r²SCAN gives an In atom (neighbours O at 2.06, 2.12, 2.12, 2.13 and 2.21 Å; H at 2.14 Å; nearest metal Zn at 3.03 Å; 2.14 Å from the defect) at an O vacancy holding two H (charge +1; as two H on metals; the missing O was bonded to 2 In and 2 Zn; nearest metals In at 2.0 Å, In at 2.2 Å, Zn at 2.2 Å, Zn at 2.3 Å and Ga at 3.4 Å) in InGaZnO4 (amorphous, low density, 5.24 g/cm³) (remark: a learned potential made the glass; this form is never the stable one in HSE06) a s-channel spin population in the atom's projector augmented-wave sphere of -0.002 electrons, a p-projected spin density integrated over the atomic PAW sphere of -0.002 electrons and a d spin density integrated over the atom's PAW sphere of 0.000 electrons.